| Crystal | Symmetry | System | Functional | Remark | Result | experimental value |
|---|---|---|---|---|---|---|
| ZnGeAsP | I212121 | (011) surface, ending in half a plane of As over Zn, from the bulk band edges | HSE | - | ionization potential (IP) 4.88 eV | - |
| Mg6 N1 Si2 | Fm3̄m, no. 225 | (111) face, outermost layer Mg₃Si, subsurface N | r²SCAN | - | outward relaxation of surface Mg atoms relative to the slab center -0.07 angstrom; outward relaxation of surface Si atoms relative to the slab center 0.06 angstrom | - |
| Ca2 Ge3 Ir4 Mg1 | P4̄m2, no. 115 | (101) face, outermost layer half a plane of Ca, subsurface IrGe and, on the other side, outermost layer half a plane of Ca, subsurface MgIr | r²SCAN | - | average surface formation energy 1.39 J/m^2; mean direction-averaged surface stress (tensile positive) 1.5 N/m | - |
| Cu2 Hg1 S2 Se2 Si1 | C2, no. 5 | (001) face, outermost layer half a plane of Hg, subsurface Se, from the bulk band edges | r²SCAN | - | electron affinity 4.45 eV | - |
| Na1 P1 Zn1 | P4/nmm, no. 129 | phosphorus-on-zinc antisite | r2SCAN with HSE06 band edges | further charges may be stable | zero-phonon line energy E_ZPL for capture of an electron by the defect with charge +1 0.89 eV; lattice reorganization energy λ (e⁻ capture, initial q = +1) 0.71 eV; average phonon energy for electron capture in charge state +1 9 meV; S (Huang–Rhys, lower bound) for e⁻ capture at q = +1 77.0; classical nonradiative multiphonon (NMP) barrier for electron capture in charge state +1 0.01 eV | - |
| Cs1 La1 O8 S2 | P2₁/c, no. 14 | (101̄) face, outermost layer Cs (out of CsLaO), subsurface O, O, O, S, LaO (out of CsLaO) and 2 O, from the bulk band edges | HSE | - | ionization potential (IP) 7.34 eV | - |
| SrGa2As2O7 | R32 | O vacancy | DD-RSH-CAM | further charges may be stable; The perfect crystal gains by a distortion that a defect or a carrier set off in another calculation, so it is probably unstable at 0 K, and these numbers are for the undistorted form | (+2/0) CTL above the VBM 2.22 eV; (+2/0) CTL below the CBM 4.87 eV | - |
| S4 Ti1 Zr1 | C2/m, no. 12 | sulfur vacancy, Wyckoff position 4i (0.12, 0, 0.77) | r2SCAN+rVV10 with HSE06 band edges | further charges may be stable | PL FWHM (300 K, hole capture, initial charge +1) 0.29 eV | - |
| Cu4 Mg1 Y5 | P4/mmm, no. 123 | (100) face, outermost layer Cu (out of MgCu₄), subsurface 5 Y and, on the other side, outermost layer MgCu₃ (out of MgCu₄), subsurface 5 Y | r²SCAN | - | average surface formation energy 1.40 J/m^2; mean direction-averaged surface stress (tensile positive) 0.7 N/m | - |
| Zn2OS | I-42d | (110) surface, ending in Zn over OS, from the bulk band edges | r²SCAN | - | ionization potential (IP) 6.20 eV | - |
| monoclinic HfO2 | P21/c | Lu on Hf's site next to Lu on Hf's site | HSE | - | binding energy for Lu(Hf) (q = -1) + Lu(Hf) (q = -1) ⇌ (Lu(Hf)–Lu(Hf)) (q = -2) (energy cost of separating the pair) -0.19 eV | - |
| α-HfMo₂O₈ | - | interstitial hydrogen atom | r2SCAN+rVV10 with HSE06 band edges | - | number of unpaired spins in charge state +1 0.00; number of unpaired spins in charge state 0 1 | - |
| KAgO | I4/mmm | interstitial Ag | r2SCAN with HSE06 band edges | - | number of unpaired spins in charge state +1 0.00; number of unpaired spins in charge state 0 1; number of unpaired spins in charge state -1 0.00 | - |
| S3 Sc2 | P1̄, no. 2 | scandium vacancy, Wyckoff position 2i (0.33, 0.75, 0.75) | r2SCAN with HSE06 band edges | further charges may be stable | (+1/-1) CTL above the VBM 0.57 eV; (+1/-1) CTL below the CBM 1.66 eV; (-1/-3) CTL above the VBM 0.57 eV; (-1/-3) CTL below the CBM 1.66 eV | - |
| C2 La1 Rh1 | P4₁, no. 76 | (001) face, outermost layer half a plane of La, subsurface Rh and, on the other side, outermost layer half a plane of La, subsurface C | r²SCAN | - | average surface formation energy 1.87 J/m^2; mean direction-averaged surface stress (tensile positive) 0.1 N/m | - |
| monoclinic ZrO2 | P21/c | Ca on Zr's site next to Hf on Zr's site | r²SCAN | - | ΔE relative to the closest pair (lowest found, q = -2, d = 4.56 Å) 0.01 eV | - |
| Sc3Au2Ga4 | C2/m | (001) surface, ending in Ga over Sc | r²SCAN | - | outward relaxation of surface Ga atoms relative to the slab center 0.07 angstrom | - |
| Ba1 Ge5 | Imma, no. 74 | (001) face, outermost layer Ba, subsurface 2 Ge | r²SCAN | - | vacuum work function 2.04 eV | - |
| Ag2 Ni1 O2 | C2/m, no. 12 | (110) face, outermost layer O, subsurface Ag | r²SCAN | - | outward relaxation of surface O atoms relative to the slab center -0.05 angstrom | - |
| B1 S4 Sr1 Y1 | P2₁/m, no. 11 | (010) face, outermost layer S, subsurface SrYBS₂ | r²SCAN | - | E_surf 0.54 J/m^2 | - |
| Au1 Ga1 Mg1 | P6̄2m, no. 189 | (112̄1) face, outermost layer half a plane of Au, subsurface Ga and, on the other side, outermost layer half a plane of Au, subsurface 2 Au | r²SCAN | - | average surface formation energy 0.91 J/m^2; mean direction-averaged surface stress (tensile positive) 1.2 N/m | - |
| Bi8 Se7 | P3̄m1, no. 164 | - | r2SCAN+rVV10 | - | ΔEf -0.34 eV per atom | - |
| Mo1 N1 | P6₃/mmc, no. 194 | dilute oxygen substituting for nitrogen | r²SCAN | - | enthalpy of solution at saturation 1.48 eV; relaxation volume ΔV_rel 1.1 Å³ per solute atom | - |
| Ba1 Ga2 Ge2 O8 | P2₁/c, no. 14 | cobalt substituting for gallium, reduced coordinates (0.43, 0.08, 0.73), position 4e | r2SCAN with HSE06 band edges | further charges may be stable | spectral width of the emission at T = 300 K (e⁻ capture, initial q = +1) 0.65 eV | - |
| Mg2 S4 Sn1 | Pnma, no. 62 | tin-on-sulfur antisite, 8d (0.17, 0.5, 0.24), at the defect's most favourable chemical potentials | r2SCAN with HSE06 band edges | - | formation energy at the VBM for charge state +4 -1.37 eV; formation energy at the VBM for charge state +3 -1.38 eV; formation energy at the VBM for charge state +2 -0.62 eV; formation energy at the VBM for charge state 0 3.52 eV | - |
| O6 Sr2 W1 Zn1 | P2₁/c, no. 14 | iron substituting for zinc | r2SCAN with HSE06 band edges | further charges may be stable; The perfect crystal gains by a distortion that a defect or a carrier set off in another calculation, so it is probably unstable at 0 K, and these numbers are for the undistorted form | number of unpaired spins in charge state +3 3; number of unpaired spins in charge state +2 4; number of unpaired spins in charge state +1 5; number of unpaired spins in charge state 0 4; number of unpaired spins in charge state -1 3; number of unpaired spins in charge state -2 2 | - |
| Bi1 N1 Sr3 | Pm3̄m, no. 221 | (210) face, outermost layer half a plane of SrBi, subsurface Sr₂N | r2SCAN+rVV10 | - | bulk CBM minus lowest unoccupied surface-state energy 0.23 eV; isotropic surface stress f (tensile positive) 0.3 N/m | - |
| Ga1 Se1 | P6̄m2, no. 187 | fluorine substituting for selenium, 2g site at (0, 0, 0.35) | DD-RSH-CAM | - | (+1/0) CTL above the VBM 0.98 eV; (+1/0) CTL below the CBM 1.23 eV; (0/-1) CTL above the VBM 1.13 eV; (0/-1) CTL below the CBM 1.08 eV | - |
| beta-Si₃N₄ | - | complex formed by carbon substituting for nitrogen and an interstitial oxygen atom | r²SCAN | - | binding energy for C(N) (q = +1) + Oᵢ (q = +1) ⇌ (C(N)–Oᵢ) (q = +2) (energy cost of separating the pair) 2.59 eV; binding energy for C(N) (q = +1) + Oᵢ (q = 0) ⇌ (C(N)–Oᵢ) (q = +1) (energy cost of separating the pair) 2.10 eV; binding energy for C(N) (q = 0) + Oᵢ (q = 0) ⇌ (C(N)–Oᵢ) (q = 0) (energy cost of separating the pair) 1.83 eV; binding energy for C(N) (q = -1) + Oᵢ (q = 0) ⇌ (C(N)–Oᵢ) (q = -1) (energy cost of separating the pair) 2.49 eV | - |
| Br1 Cl3 Mg2 | R3̄m, no. 166 | selenium substituting for bromine | r2SCAN+rVV10 with HSE06 band edges | further charges may be stable | zero-phonon line energy E_ZPL for capture of an electron by the defect with charge 0 3.89 eV; lattice reorganization energy λ (e⁻ capture, initial q = 0) 0.98 eV; average phonon energy for electron capture in charge state 0 32 meV; S (Huang–Rhys, lower bound) for e⁻ capture at q = 0 30.3; classical nonradiative multiphonon (NMP) barrier for electron capture in charge state 0 2.15 eV; vertical emission energy for radiative electron capture by the 0 state 2.91 eV | - |
| Cu2HfSe3 | C2/m | Se vacancy, site 4i at 0.42 0 0.65, in the growth that favours it most | r2SCAN with HSE06 band edges | - | formation energy with the Fermi level at midgap 2.58 eV | - |
| Mn | P4₁32, no. 213 | (111) face, outermost layer 3 Mn, subsurface 3 Mn and 3 Mn | r²SCAN | - | vacuum work function 3.88 eV | Mn (I-43m): work function = 3.8 eV (photoelectric) |